At the ωB97M-V//ωB97X-D3(BJ) level, gaseous Pt(allyl)2 (name: bis(allyl)platinum) shows a change in the cation's energy on relaxing from the neutral's geometry of -0.35 eV.

At the ωB97M-V//ωB97X-D3(BJ) level, gaseous IrCp(PH3) (name: (cyclopentadienyl)(phosphine)iridium) shows a change in the cation's energy on relaxing from the neutral's geometry of -0.32 eV and a change in the anion's energy on relaxing from the neutral's geometry of -0.28 eV.